Computed values

Ru(0001) (clean surface), reaction [C6H12BO2]* + Ru(tmm)(CO)3 → [C6H12BO2]Ru(tmm)(CO)2* + CO (Ru(tmm)(CO)3 = tricarbonyl(trimethylenemethane)ruthenium) at a full inhibitor layer of pinacolborane (bound by HBpin → BC6H12O2* + ½ H2; 2.5 per nm²), cell footprint 1.57 nm²
functional: rev-vdW-DF2//r2SCAN+rVV10
remark: not checked against measurements; a structure isn't fully relaxed; from a constrained structure, not a true saddle
transition-state energy referenced to the reactants at infinite separation: 3.05 eV
activation barrier from the adsorbed state: 3.41 eV

W(110) (clean surface), reaction Hf(NMe2)4 → C8H23HfN4* + H* (by C-H scission; Hf(NMe2)4 = tetrakis(dimethylamido)hafnium) at a full inhibitor layer of tris(dimethylamino)(methyl)silane (bound by SiMe(NMe2)3 → SiC5H15N2* + C2H6N*; 1.3 per nm²), less one molecule per cell,, cell footprint 1.48 nm²
functional: optB88-vdW//r2SCAN+rVV10
remark: not checked against measurements
transition-state energy referenced to the reactants at infinite separation: -1.30 eV
activation barrier from the adsorbed state: 0.40 eV
change in transition-state energy due to the inhibitor (inhibited − uninhibited, most favorable site on each): 1.63 eV
reaction energy from the separated reactants to the adsorbed products: -2.21 eV

NH2/H-terminated Si(100)-(2×1) (one of each per dimer, all NH2 on the same side of the dimer row), reaction Si-H* + Ru(tmm)(CO)3 → Si-Ru(CO)3(tmm·H)* (Ru(tmm)(CO)3 = tricarbonyl(trimethylenemethane)ruthenium) at a full inhibitor layer of butanethiol (bound by BuSH + NH2* → C4H9S* + NH3; 3.4 per nm²), less one molecule per cell,, cell footprint 1.18 nm²
functional: rev-vdW-DF2//r2SCAN+rVV10
remark: not checked against measurements; its electronic state is in doubt
transition-state energy referenced to the reactants at infinite separation: 1.16 eV
activation barrier from the adsorbed state: 1.70 eV
change in transition-state energy due to the inhibitor (inhibited − uninhibited, most favorable site on each): -0.08 eV

ZnO(0001) (wurtzite, hydroxylated, bridging OH 5.6/nm²), reaction HfCl4 → HfCl3* + Cl* at a full inhibitor layer of butanethiol (bound by BuSH + OH* → C4H9S* + H2O; 5.5 per nm²), less one molecule per cell,, cell footprint 1.44 nm²
functional: optB88-vdW//r2SCAN+rVV10
remark: not checked against measurements; the polar slab has an unscreened field; the top may be a constrained point on the way into the layer; the top of the way in, as none of the reaction's own was located
transition-state energy referenced to the reactants at infinite separation: 0.45 eV

amorphous HfO2 surface bearing 6.7 OH groups per nm², reaction O-H* + ZrCl4 → O-ZrCl3* + HCl at a full inhibitor layer of aniline (bound by aniline + OH* → C6H6N* + H2O; 4.2 per nm²), cell footprint 1.19 nm²
functional: rev-vdW-DF2//r2SCAN+rVV10
remark: not checked against measurements; one patch of a glass that a learned potential made
transition-state energy referenced to the reactants at infinite separation: 0.85 eV
activation barrier from the adsorbed state: 1.34 eV
change in transition-state energy due to the inhibitor (inhibited − uninhibited, most favorable site on each): 2.17 eV
reaction energy from the separated reactants to the adsorbed products: -0.37 eV
reaction energy including product desorption, relative to the separated reactants: -0.11 eV

amorphous SiO2 surface bearing 4.1 OH groups per nm², reaction Ru(tmm)(CO)3 → Ru(tmm)(CO)2* + CO (Ru(tmm)(CO)3 = tricarbonyl(trimethylenemethane)ruthenium) at a full inhibitor layer of phenol (bound by phenol + OH* → C6H5O* + H2O; 4.1 per nm²), less one molecule per cell,, cell footprint 1.45 nm²
functional: r2SCAN+rVV10
remark: not checked against measurements; from a constrained structure, not a true saddle; one patch of a glass that a learned potential made; the constraint may raise the top; the slab has a lower form
transition-state energy referenced to the reactants at infinite separation: 2.17 eV
activation barrier from the adsorbed state: 2.80 eV
change in transition-state energy due to the inhibitor (inhibited − uninhibited, most favorable site on each): 1.13 eV

bare Cu(100), reaction Hf(NMe2)4 → C8H23HfN4* + H* (by C-H scission; Hf(NMe2)4 = tetrakis(dimethylamido)hafnium) at a full inhibitor layer of butanethiol (bound by BuSH → C4H9S* + ½ H2; 5.9 per nm²), 1.01 nm² cell
functional: r2SCAN+rVV10
remark: not checked against measurements; a surface atom is drawn up, over an unknown barrier; from a constrained structure, not a true saddle
transition-state energy referenced to the reactants at infinite separation: 3.56 eV
activation barrier from the adsorbed state: 4.27 eV

hydroxylated h-La2O3(0001) with 10.0 OH nm⁻², reaction MoO2Cl2 → MoO2Cl* + Cl* at a full inhibitor layer of butanethiol (bound by BuSH + OH* → C4H9S* + H2O; 5.8 per nm²), less one molecule per cell,, cell footprint 1.20 nm²
functional: HSE06-D3(BJ)//r2SCAN+rVV10
remark: not checked against measurements; the slab has a lower form; the surface has many forms, and lower ones may exist; the top may be a constrained point on the way into the layer; the top of the way in, as none of the reaction's own was located
transition-state energy referenced to the reactants at infinite separation: -0.52 eV
change in transition-state energy due to the inhibitor (inhibited − uninhibited, most favorable site on each): 2.71 eV

non-crystalline Al2O3 with an areal fluorine density of 7.2 atoms nm⁻², reaction Hf(OtBu)4 → Hf(OtBu)3* + OtBu* (Hf(OtBu)4 = tetrakis(tert-butoxo)hafnium), cell footprint 2.22 nm²
functional: rev-vdW-DF2//r2SCAN+rVV10
remark: r2SCAN+rVV10 missed its lab check on barriers; a higher saddle may lie on the way; an unconfirmed saddle; one patch of a glass that a learned potential made; the slab has a lower form
transition-state energy referenced to the reactants at infinite separation: -1.98 eV

bare TiN(100), reaction Ru(EtCp)(NC4H4) → Ru(EtCp)* + NC4H4* (Ru(EtCp)(NC4H4) = (ethylcyclopentadienyl)(pyrrolyl)ruthenium), 1.16 nm² cell
functional: rev-vdW-DF2//r2SCAN+rVV10
remark: r2SCAN+rVV10 missed its lab check on barriers; a higher saddle may lie on the way; an approximate top, which may be no true saddle
transition-state energy referenced to the reactants at infinite separation: -0.28 eV

model ruthenium native oxide, disordered RuO2 on Ru(0001), OH density 3.8 per nm², reaction O-H* + Ti(NMe2)4 → O-Ti(NMe2)3* + HNMe2 (Ti(NMe2)4 = tetrakis(dimethylamido)titanium), cell footprint 1.57 nm²
functional: r2SCAN+rVV10
remark: this method missed its lab check on barriers; a structure isn't fully relaxed; one patch of a glass that a learned potential made
transition-state energy referenced to the reactants at infinite separation: -2.97 eV

bare (010) surface plane of NiSi (Pnma indexing, shortest cell edge along b), reaction [C4H9S]* + Ru(EtCp)2 → EtCp* + [C4H9S]Ru(EtCp) (Ru(EtCp)2 = bis(ethylcyclopentadienyl)ruthenium) at a full inhibitor layer of butanethiol (bound by BuSH → C4H9S* + H*; 4.4 per nm²), cell footprint 1.13 nm²
functional: optB88-vdW//r2SCAN+rVV10
remark: not checked against measurements; from a constrained structure, not a true saddle; the slab has a lower form
transition-state energy referenced to the reactants at infinite separation: 4.29 eV
activation barrier from the adsorbed state: 5.34 eV

amorphous MoO3 with 4.1 OH per nm² (a model of molybdenum's native oxide), reaction O-[C3H9Si]* + Ru(EtCp)2 → O-Ru(EtCp)* + [C3H9Si]EtCp (Ru(EtCp)2 = bis(ethylcyclopentadienyl)ruthenium) at a full inhibitor layer of (dimethylamino)trimethylsilane (bound by SiMe3(NMe2) + H* → SiC3H9* + C2H7N; 2.7 per nm²), less one molecule per cell,, 1.46 nm² cell
functional: rev-vdW-DF2//r2SCAN+rVV10
remark: not checked against measurements; a lower path may exist; a structure isn't fully relaxed; from a constrained structure, not a true saddle; its electronic state is in doubt; one patch of a glass that a learned potential made
transition-state energy referenced to the reactants at infinite separation: 4.64 eV
activation barrier from the adsorbed state: 5.71 eV

bare Co(0001), reaction Ru(EtCp)2 → Ru(EtCp)* + EtCp* (Ru(EtCp)2 = bis(ethylcyclopentadienyl)ruthenium) at a full inhibitor layer of butylphosphonic acid (bound by BuPO3H2 → PC4H10O3* + ½ H2; 5.4 per nm²), 1.47 nm² cell
functional: rev-vdW-DF2//r2SCAN+rVV10
remark: not checked against measurements; a surface atom is drawn up, over an unknown barrier; the top may be a constrained point on the way into the layer
transition-state energy referenced to the reactants at infinite separation: 4.68 eV
change in transition-state energy due to the inhibitor (inhibited − uninhibited, most favorable site on each): 5.06 eV

Si0.5Ge0.5(100) with Si–Ge dimers each carrying OH on the Si and H on the Ge, the OH alternating sides along the row, reaction Ru(tmm)(CO)3 → Ru(tmm)(CO)2* + CO (Ru(tmm)(CO)3 = tricarbonyl(trimethylenemethane)ruthenium) at a full inhibitor layer of (dimethylamino)trimethylsilane (bound by SiMe3(NMe2) + H* → SiC3H9* + C2H7N; 3.3 per nm²), cell footprint 1.22 nm²
functional: ωB97M-V//r2SCAN+rVV10
remark: not checked against measurements; from a constrained structure, not a true saddle; one random arrangement of the alloy
transition-state energy referenced to the reactants at infinite separation: 5.72 eV
activation barrier from the adsorbed state: 6.25 eV
change in transition-state energy due to the inhibitor (inhibited − uninhibited, most favorable site on each): 4.75 eV

bare NiAl(110) slab, reaction Ru(dmbd)(CO)3 → C9H9O3Ru* + H* (by C-H scission; Ru(dmbd)(CO)3 = tricarbonyl(2,3-dimethylbutadiene)ruthenium), cell footprint 0.92 nm²
functional: optB88-vdW//r2SCAN+rVV10
remark: r2SCAN+rVV10 missed its lab check on barriers; other bonds change too
transition-state energy referenced to the reactants at infinite separation: -0.07 eV

bare Mo(110), reaction Mo(CO)6 → Mo(CO)5* + CO* at a full inhibitor layer of iodoethane (bound by EtI → C2H5* + I*; 2.6 per nm²), less one molecule per cell,, 1.54 nm² cell
functional: r2SCAN+rVV10
remark: not checked against measurements; from a constrained structure, not a true saddle; other bonds change too; the inhibitors move aside, over an unknown barrier; the top is only an upper limit; the top may be a constrained point on the way into the layer
transition-state energy referenced to the reactants at infinite separation: -1.18 eV
change in transition-state energy due to the inhibitor (inhibited − uninhibited, most favorable site on each): 4.13 eV